Calculated properties

Crystal & Symmetry & Case & Method & Result \\
\hline
Pb₃Te₂Br₂ & No. 12 & +0.75% (001) biaxial strain & PET-MAD-S 1.6 (machine-learned potential) & energy relative to the unstrained structure 0.598 meV atom⁻¹; mean in-plane normal stress in the tension-positive convention 0.322 GPa \\
Pb4SnS5 & R-3m & +4.5% shear strain between [11-20] and [1-100] & PET-OMAD-S (machine-learned potential) & energy relative to the unstrained structure 4.713 meV atom⁻¹; shear stress τ 1.328 GPa \\
intermetallic CrCu₃ & No. 59 & +2% (001) biaxial strain, out-of-plane dimension fixed & PET-OMat-S (machine-learned potential) & energy relative to the unstrained structure 8.536 meV atom⁻¹; mean in-plane normal stress in the tension-positive convention 5.441 GPa \\
aluminum gallium lead bromide AlGaPbBr₆ & No. 146 & [112̄0] axis strained by +1%, remaining dimensions unchanged & SevenNet-0+D3(BJ) (machine-learned potential) & energy relative to the unstrained structure 0.210 meV atom⁻¹; uniaxial stress σ (positive in tension) 0.196 GPa \\
Cs2NbI6 & Fm-3m & +2.4% biaxial strain in the (110) plane, other dimensions held & r2SCAN meta-GGA & energy relative to the unstrained structure 3.488 meV atom⁻¹; mean in-plane normal stress in the tension-positive convention 0.506 GPa \\
PdAu2 & C2/m & -1.2% uniaxial strain along [010] & EAM (force field) & energy relative to the unstrained structure 0.402 meV atom⁻¹; uniaxial stress σ (positive in tension) -0.664 GPa \\
tantalum tungsten titanium carbide Ta₃WTi₂C₆ & No. 164 & -0.5% [112̄0] uniaxial strain & MACE-MPA-0 (machine-learned potential) & energy relative to the unstrained structure 0.381 meV atom⁻¹; uniaxial stress σ (positive in tension) -2.272 GPa \\
TiRu6Si5 & Cmmm & -1% uniaxial strain along [010] & MACE-MPA-0 (machine-learned potential) & energy relative to the unstrained structure 1.292 meV atom⁻¹; uniaxial stress σ (positive in tension) -3.218 GPa \\
Hf3PtSe8 & P1 & -2% biaxial strain in the (001) plane & SevenNet-l3i5+D3(BJ) (machine-learned potential) & energy relative to the unstrained structure 5.013 meV atom⁻¹; mean in-plane normal stress in the tension-positive convention -1.849 GPa \\
Na2CO3 & P63/mmc & -1.5% biaxial strain in the (0001) plane, other dimensions held & BEEF-vdW & energy relative to the unstrained structure 3.446 meV atom⁻¹; mean in-plane normal stress in the tension-positive convention -2.535 GPa \\
potassium sodium yttrium chloride K₂NaYCl₆ & No. 148 & -3% (0001) biaxial strain & SevenNet-0 (machine-learned potential) & energy relative to the unstrained structure 5.392 meV atom⁻¹; mean in-plane normal stress in the tension-positive convention -0.914 GPa \\
NiAs-type BaO & P63/mmc & -2% biaxial strain in the (10-10) plane & DFT-LDA & energy relative to the unstrained structure 7.271 meV atom⁻¹; mean in-plane normal stress in the tension-positive convention -3.031 GPa \\